According to r2SCAN molecular dynamics, the recoil ejection of SiCl from the surface of H-terminated Si0.5Ge0.5(100)-(2×1), one H per dimer atom, with Cl replacing H at 0.8 nm⁻² (kick along the outward normal to the group SiCl as a whole, which has 3 Si-Ge bonds to the surface and whose Si lies 1.94 Å below the highest atom, 1.22 nm² cell at 0 K) (remark: not checked against measurements; the threshold for a recoil of one of its atoms alone could be quite different) has a minimum recoil energy for ejection of 7.84 eV and a ratio of the threshold recoil energy Tth to the fixed-atom removal energy E_rem of 1.34.

At the rev-vdW-DF2//r2SCAN+rVV10 level, the reaction Br* + H* → HBr(g) (recombinative desorption) at two bonded surface atoms (C-Br and C-H) on otherwise H-covered diamond(110) (1.07 nm² cell) (remark: not checked against measurements; the surface rearranged as it relaxed) shows a reaction energy ΔEr to the isolated products of 2.43 eV.

According to optB88-vdW//rev-vdW-DF2, the reaction NH3* + F* → NH2* + HF* on Al-terminated Ni2Al3(10-11) (remark: the same calculation in rev-vdW-DF2 missed its lab check; a lower minimum lies just before the saddle) has a barrier height from the separately adsorbed reactants of 1.53 eV.

According to DFT-PBEsol, the band of the Si-H stretch of SiH bonded to two C and Si (one mode per cell) beside the reacting site before the step C2H2(g) → C2H2* (at the two atoms of one dimer (bare Si and bare Si)) on otherwise H-covered 3C-SiC(001)-2×1 (1.5 nm² cell) (remark: not checked against measurements; rough, from few k-points) has an IIR per cell (in-plane, x + y) of 48 km/mol.

According to transition-state theory on ωB97M-V//r2SCAN+rVV10, the reaction AsH2C(CH3)3(g) + Cl* → AsHC(CH3)3* + HCl(g) (exchange with a surface group; the molecule's H atom bonds to the surface group's Cl atom, and the rest of the molecule stays on the surface) at a surface Ga atom at the trench's edge on otherwise pristine GaAs(001)-(2×4)β2 (a neighbouring As bears H, 2.55 nm² cell) (remark: not checked against measurements; a higher saddle may lie on the way; a lower path may exist; the barrier may be largely the molecule's release from another site) has a base-10 logarithm of the rate constant (s⁻¹) at 400 °C, with the adsorbed state as the initial state of -5.1, a base-10 logarithm of the rate constant (s⁻¹) at 550 °C, with the adsorbed state as the initial state of -1.8 and a base-10 logarithm of the rate constant (s⁻¹) at 700 °C, with the adsorbed state as the initial state of 0.5.

According to r2SCAN+rVV10, the etch step (*Ge)2GeF2 + Br(g) → (*Ge)GeBrF2 + *Ge• (Br• breaking the Ge-Ge back bond; once the site has reacted with 1 F2) on Ge(100)-(2×1) surface with every surface dimer terminated by one F per atom (1.28 nm² cell) (remark: not checked against measurements; a structure isn't fully relaxed; its electronic state is in doubt; without the halogen atom's spin-orbit coupling) has an energy of the product relative to the separated reactants of -1.33 eV.

At the rev-vdW-DF2 level, Ta(N(CH3)2)4(NH3)* → Ta(N(CH3)2)3(NH3)* + N(CH3)2* on N-terminated ε-TaN(10-11) (remark: this method puts whole depositions too far uphill) shows an energy of reaction with all species adsorbed separately of -2.26 eV.

According to LAK with a full core hole on r2SCAN geometries, an O atom (neighbours Ga at 1.86 Å (which has 5 O), Ga at 1.92 Å (6 O), Ga at 1.95 Å (5 O)) in Ga2O3 (amorphous) (defect-free, quenched sample 7, 1 eV broadening, energy scale calibrated to ZnO's measured peak) (remark: not checked against measurements; a learned potential made the glass) has a X-ray absorption cross-section σ at O K-edge peak 1 of 3 of 0.95 Mb, a σ_abs at O K-edge peak 2 of 3 of 0.80 Mb and a σ_abs at the 3rd of 3 O K-edge peaks of 0.77 Mb.

According to ωB97M-V//r2SCAN+rVV10, the etch reaction BaF2(s) + 2 CH3OH(g) → Ba(OCH3)2(g) + 2 HF(g) of solid BaF2 (space group Fm-3m) (remark: only r2SCAN+rVV10 has a lab check's verdict) has an overall reaction energy per atom removed of 5.65 eV.

According to hybrid DFT (HSE06), Pd on Ga's site in zinc-blende GaP (space group F-43m) (charge 0, spin 3/2, about Td symmetry, nucleus: Ga with 4 P at 2.36 Å, 5.45 Å from the atom with the most spin, mean of 6 alike) (remark: the ground state is unsure; the isotropic part lacks core polarization) has a smallest-magnitude principal value of the ⁶⁹Ga hyperfine tensor of 0.28 MHz, a middle principal value of A(⁶⁹Ga) by magnitude of 0.31 MHz and a ⁶⁹Ga principal hyperfine coupling constant (largest in magnitude) of 0.60 MHz.

According to HSE06 on r2SCAN geometries, an O atom (bonded to 3 Zn; 3.07 Å from the defect) at an O vacancy (charge 0; the missing O was bonded to 1 Ga and 3 Zn; nearest metals Zn at 1.7 Å, Zn at 1.8 Å, Zn at 1.9 Å, Ga at 3.0 Å and Zn at 3.2 Å) in amorphous Ga-Zn-O with Ga:Zn = 1:2 (remark: such values missed their lab check; a learned potential made the glass; includes a lasting rearrangement of the glass) has a nuclear quadrupole coupling constant C_Q of ¹⁷O of 4.59 MHz.

At the RPBE//rev-vdW-DF2 level, surface-bound Ni(CH2CHCH2) on aluminum-terminated NiAl(100) (remark: the same calculation in rev-vdW-DF2 missed its lab check) shows a formation energy with Ni(s), CH4(g) and H2(g) as reference states of 2.04 eV.